Hf2Nb2C2SeS in P3m1 (2 + 2 superlattice) was studied in mBEEF, where its cell volume per atom equals 14.5 Å3/atom.

BaPtGaGe2 in I4mm was studied in DFT-r2SCAN, where its cell volume per atom equals 21.7 Å3/atom.